{"compound": "o-HfO2", "space_group": "Pca21", "system": "Al_Hf–N_O complex, charge -1, spin 1/2, on the O site with 3 Hf at a mean 2.10 Å, about C1 symmetry, nucleus: O with 3 Hf at 2.02 to 2.10 Å, 2.9 Å from the atom with the most spin", "method": "r²SCAN on HSE06 geometries", "remark": "the electron may be partly the host's own", "net spin on the atom (in its Voronoi cell) [electrons]": 0.017}
{"compound": "4H-SiC", "system": "Al_Si–Ge_Si complex, 4H polytype, charge 0, spin 1/2, on the hexagonal site of Si and the hexagonal site of Si, about C1 symmetry, nucleus: C with 4 Si at 1.89 to 1.90 Å, 3.0 Å from the atom with the most spin", "method": "r²SCAN on HSE06 geometries", "remark": "probably depends on the cell's size", "net spin on the atom (in its Voronoi cell) [electrons]": 0.065}